Simulation summary

crystal; system; functional; remark; mean ICOHP in the starting surface of the molybdenum–molybdenum back bonds that remain intact, surface Mo subsequently bonded to 3 added Br [eV]; mean ICOHP of the intact Mo–Mo back bonds after modification, for surface Mo bonded to 3 added Br [eV]
bare Mo(100) following bromine adsorption, 10.1 × 10¹⁴ cm⁻² Br added; 0.79 nm² cell; r2SCAN+rVV10; "from a provisional projection; r2SCAN+rVV10's magnetism here may be an artefact"; -2.18; -1.62